Simulation summary

Task: estimate the r2SCAN meta-GGA result for Al4ScP5 (I-4) (lattice parameters set to ScAl4As5 values).
Answer: calculated minimum vertical band gap 2.308 eV